Calculated properties

We ran DFT-HSE06 on an As_Mo center (6-fold site) in Mo₃B₂ (P4/mbm) (1 in every 18 substituted) and found that its N(E) within ~0.4 eV of E_F is 0.387 states/eV per atom.